[DFT-r2SCAN] Pb3HfTi2O9 (space group Cmmm, #65): theoretical energy gap = 2.48 eV
[DFT-PBEsol] W3ZrS4Se4 (space group P-6m2), +2.4% biaxial strain in the (0001) plane, other dimensions held: theoretical energy gap = 0.00 eV
[HSEsol] LuAl3O6 (space group R3, #146), +1.6% uniaxial strain along [1-100]: theoretical energy gap = 6.50 eV
[HSE06@PBE] Ba4SrSn5O15 (space group P4/mmm, #123): theoretical energy gap = 2.58 eV
[BLYP] WCoSi (space group P3_112, #151): theoretical energy gap = 0.00 eV
[GW (G0W0@PBE)] Sc2ZnSnO6 (space group P-6m2, #187): theoretical energy gap = 1.74 eV
[DFT (LDA)] Na5AgF6 (space group P2/m, #10), +1.6% uniaxial strain along [100]: theoretical energy gap = 2.12 eV
[r²SCAN+rVV10] AuCrTe2 (space group P-3m1, #164): theoretical energy gap = 0.00 eV
[rVV10] HfSSe (space group P-6m2, #187): theoretical energy gap = 0.00 eV
[DFT-PBE] manganese metal (Mn) (space group Fm-3m, #225), started as Fmmm: theoretical energy gap = 0.00 eV; vs lab value: Mn (phase not stated): band gap 0 eV (a metal, no gap)
[DFT-PBE] YScAl2N4 (space group Pmmm, #47): theoretical energy gap = 0.76 eV
[DFT (LDA)] FeNiB (space group Fmmm, #69), -3% biaxial strain in the (010) plane: theoretical energy gap = 0.00 eV
[revPBE] ordered Ru2Ge0.5Si0.5 (space group P-6m2, #187), at 6 GPa: theoretical energy gap = 0.00 eV
[DFT-PBEsol] BST50 (BaSrTi2O6) (space group R3m, #160), -3% biaxial strain in the (0001) plane: theoretical energy gap = 2.16 eV; vs lab value: Ba0.5Sr0.5TiO3 (alloy, Pm-3m): optical gap 3.2 eV (film, spin-coated at 8000 rpm on Si(100), annealed 850 C, reflectance Tauc plot)
[LAK] PbSn4Se5 (space group I4/mmm, #139): theoretical energy gap = 0.54 eV
[r²SCAN0] BaSrScTaO6 (space group F-43m, #216): theoretical energy gap = 5.83 eV